hybrid DFT (HSE06) run on beta-Ga2O3 (space group C2/m), Hf on Ga's site next to a vacancy of Ga, charge -1, spin 1/2, on the Ga site with 4 O at a mean 1.84 Å and the Ga site with 4 O at a mean 1.84 Å, about Cs symmetry (remark: this charge is never the stable one) finished: total net spin on gallium atoms = -0.02 electrons, total net spin on hafnium atoms = 0.00 electrons, total net spin on oxygen atoms = 1.02 electrons